Computed values

| Formula | Symmetry | System | Method | Remark | Result |
|---|---|---|---|---|---|
| monoclinic HfO2 | P21/c | interstitial H next to interstitial O, net spin 1 μB at charge -2 and 0 μB at charge -3, in a metastable form at charge -2 | DD-r2SCAN | one charge is never the lowest (negative U); the pair isn't bound at some charges; the host also self-traps holes; such values missed their lab check | vertical emission energy if radiative (hole capture at charge -3) 1.68 eV; vertical photoionization energy (hole release from charge -2) 5.42 eV |
| Si | - | (Bi_Si–Se_Si) defect complex, total magnetic moment 0 μB for q = +1 and 1 μB for q = 0 | DFT-r2SCAN | it has rearranged away from the named sites; such energies were too low in their lab check | vertical emission energy if radiative (electron capture at charge +1) 0.08 eV; vertical photoionization energy (electron release from charge 0) 0.16 eV; vertical emission energy if radiative (hole capture at charge 0) 0.62 eV; vertical photoionization energy (hole release from charge +1) 0.70 eV |